DFT results

formula	space group	functional	remark	result
Ca₂ZrTiN₄	P4mm	r2SCAN+SOC	-	reciprocal of the direction-averaged inverse hole effective mass 0.574 mₑ
Zr₃Se₄TeS	Cm	r2SCAN+rVV10	-	reciprocal of the direction-averaged inverse hole effective mass 0.275 mₑ
SnPbBe₂SeTe₃	Pm	BEEF-vdW	doubtful: the gap is so narrow that the bands may be inverted	reciprocal of the direction-averaged inverse hole effective mass 0.290 mₑ
MgZn₅S₄Se₂	P3m1	PBEsol	-	reciprocal of the direction-averaged inverse hole effective mass 0.380 mₑ; VRH shear modulus G 27.64 GPa; Hill Young's modulus E_H 73.19 GPa; elastic stiffness coefficient c11 110.7 GPa; elastic stiffness coefficient c12 53.62 GPa